First-principles data

| Compound | Case | Theory | Remark | Optical permittivity perpendicular to c | Optical permittivity along c |
|---|---|---|---|---|---|
| wurtzite-structure AlN containing 4.17 at.% strontium and 4.17 at.% zirconium relative to total cations | 0 GPa, Al44Sr2Zr2N48 quasirandom supercell, single configuration | r2SCAN+rVV10 | this method missed its lab check | 4.49 | 4.68 |
| wurtzite AlN with In on 33.3% of the cation sites | (0001) film at -3% biaxial strain, one quasi-random Al32In16N48 cell | r2SCAN | the same calculation in r2SCAN+rVV10 missed its lab check | 4.89 | 5.24 |
| Mg-doped wurtzite ZnO with Mg on 33.3% of cation sites | (0001) layer biaxially strained by -3%, one Zn32Mg16O48 quasirandom cell, no configurational averaging | LDA | the same calculation in r2SCAN+rVV10 missed its lab check | 3.98 | 4.14 |
| B-doped wurtzite AlN with B on 8.33% of cation sites | (0001) layer biaxially strained by -3%, one Al44B4N48 quasirandom cell, no configurational averaging | LDA | the same calculation in r2SCAN+rVV10 missed its lab check | 4.46 | 4.77 |
| wurtzite-structure Al0.67Sc0.33N containing 4.17 at.% zinc and 4.17 at.% silicon relative to total cations | 0 GPa, Al28Sc16Si2Zn2N48 quasirandom supercell, single configuration | r2SCAN | the same calculation in r2SCAN+rVV10 missed its lab check | 5.03 | 5.27 |
| wurtzite-structure AlN containing 8.33 at.% lithium and 8.33 at.% phosphorus relative to total cations | 0 GPa, Al40Li4P4N48 quasirandom supercell, single configuration | r2SCAN | the same calculation in r2SCAN+rVV10 missed its lab check | 4.29 | 4.52 |
| Er-doped wurtzite AlN with Er on 41.7% of cation sites | 0 GPa, Al28Er20N48 quasirandom supercell, single configuration | PBEsol | the same calculation in r2SCAN+rVV10 missed its lab check | 5.80 | 5.97 |
| Be-doped wurtzite ZnO with Be on 50% of cation sites | 0 GPa, Zn24Be24O48 quasirandom supercell, single configuration | r2SCAN+rVV10 | this method missed its lab check | 3.54 | 3.61 |
| Y-doped wurtzite Ga0.75Sc0.25N with Y on 2.08% of cation sites | 0 GPa, Ga35Sc12YN48 quasirandom supercell, single configuration | r2SCAN+rVV10 | this method missed its lab check | 5.72 | 5.86 |
| Sc-doped wurtzite AlN with Sc on 27.1% of cation sites | 0 GPa, Al35Sc13N48 quasirandom supercell, single configuration | LDA | the same calculation in r2SCAN+rVV10 missed its lab check | 5.20 | 5.46 |
| Gd-doped wurtzite AlN with Gd on 8.33% of cation sites | (0001) layer biaxially strained by +1%, one Al44Gd4N48 quasirandom cell, no configurational averaging | LDA | the same calculation in r2SCAN+rVV10 missed its lab check | 4.85 | 5.02 |
| In-doped wurtzite Ga0.75Sc0.25N with In on 4.17% of cation sites | 0 GPa, Ga34Sc12In2N48 quasirandom supercell, single configuration | r2SCAN | the same calculation in r2SCAN+rVV10 missed its lab check | 5.72 | 5.88 |
| wurtzite AlN with Li on 16.7% of the cation sites and P on 16.7% of the cation sites | stress-free, one quasi-random Al32Li8P8N48 cell | r2SCAN | the same calculation in r2SCAN+rVV10 missed its lab check | 4.47 | 4.66 |
| Sc-doped wurtzite GaN with Sc on 33.3% of cation sites | (0001) layer biaxially strained by +1%, one Ga32Sc16N48 quasirandom cell, no configurational averaging | PBEsol | the same calculation in r2SCAN+rVV10 missed its lab check | 6.29 | 6.51 |
| wurtzite-structure AlN containing 16.7 at.% magnesium and 16.7 at.% silicon relative to total cations | 0 GPa, Al32Mg8Si8N48 quasirandom supercell, single configuration | PBEsol | the same calculation in r2SCAN+rVV10 missed its lab check | 4.60 | 4.83 |
| wurtzite GaN with compensating vacancies on 4.17% of the cation sites and compensating vacancies on 4.17% of the N sites | stress-free, Ga46N46 cell | HSE06 | the same calculation in r2SCAN+rVV10 missed its lab check | 5.07 | 5.13 |
| Cd-doped wurtzite ZnO with Cd on 25% of cation sites | 0 GPa, Zn36Cd12O48 quasirandom supercell, single configuration | HSE06 | the same calculation in r2SCAN+rVV10 missed its lab check | 3.97 | 4.03 |
| Nd-doped wurtzite GaN with Nd on 16.7% of cation sites | 0 GPa, Ga40Nd8N48 quasirandom supercell, single configuration | r2SCAN | the same calculation in r2SCAN+rVV10 missed its lab check | 6.07 | 6.14 |
| wurtzite GaN with Be on 12.5% of the cation sites and compensating vacancies on 4.17% of the N sites | 0 GPa, Ga42Be6N46 quasirandom supercell, single configuration | r2SCAN+rVV10 | this method missed its lab check | 5.33 | 5.46 |
| Zr-substituted wurtzite AlN (cation-site fraction 18.8%) with compensating cation vacancies (cation-site fraction 6.25%) | 0 GPa, Al36Zr9N48 quasirandom supercell, single configuration | r2SCAN+rVV10 | this method missed its lab check | 4.97 | 5.20 |
| wurtzite AlN with La on 16.7% of the cation sites, with the dopants filling adjacent basal planes in turn | stress-free, Al40La8N48 cell | LDA | the same calculation in r2SCAN+rVV10 missed its lab check | 6.12 | 5.59 |
| wurtzite Al0.67Sc0.33N with Ca on 8.33% of the cation sites and Si on 8.33% of the cation sites | stress-free, one quasi-random Al24Sc16Si4Ca4N48 cell | LDA | the same calculation in r2SCAN+rVV10 missed its lab check | 5.53 | 5.78 |
| Gd-doped wurtzite GaN with Gd on 33.3% of cation sites | (0001) layer biaxially strained by +3%, one Ga32Gd16N48 quasirandom cell, no configurational averaging | r2SCAN+rVV10 | this method missed its lab check | 6.43 | 6.36 |
| wurtzite AlN with Y on 16.7% of the cation sites, with the dopants confined to every second basal plane | stress-free, Al40Y8N48 cell | r2SCAN | the same calculation in r2SCAN+rVV10 missed its lab check | 4.78 | 4.76 |